Simulation summary

Q: What does r²SCAN+rVV10 give for a (110)-oriented Heusler SnMnNi2 surface (slab thickness = 6.3 Å)?
A: The work function is 4.65 eV.

Q: What does vdW-DF give for a neutral O vacancy (next to 1 Ti) in tetragonal BaTiO3 (P4mm) (30-atom cell) (remark: doubtful: the moment doesn't fit the electron count, so bands are partly filled on this k-mesh)?
A: The total magnetic moment per cell is 1.617 μ_B and the maximum local spin moment is 0.225 μ_B.

Task: estimate the DFT (PBE) result for a sheet of 3R-MoSSe (R3m) (2 layers) (remark: doubtful).
Answer: IP 4.28 eV

Task: estimate the DFT (PBE) result for a (100)-oriented SnGeO4 surface (Cmmm) (slab thickness = 6.5 Å).
Answer: electron affinity 7.03 eV

Q: What does HSE06@PBE give for chalcopyrite GaAgS2?
A: The calculated direct band gap is 2.128 eV.
In experiments on GaAgS2 (I-42d), the band gap is 2.7 eV (chalcopyrite, 298 K).

Q: What does DFT (r2SCAN) give for As substituting for Ge in CaPd2Ge2 (I4/mmm) (1 in 10)?
A: The substitution energy E_sub is -0.21 eV.

Task: estimate the HSE06@PBE result for O-site N (next to 3 Ga) in AlGaO3 (Cm) (dopant: N, 8.33%).
Answer: calculated E_LUMO − E_HOMO 2.862 eV, total magnetic moment per cell 1 μ_B and maximum local spin moment 0.296 μ_B

Q: What does DFT (PBE) give for a neutral vacant Au site in Ag7Au (Pmm2) (simulation box of 32 atoms)?
A: The electronic density of states near the Fermi level (within about 0.4 eV) is 0.264 states/eV per atom.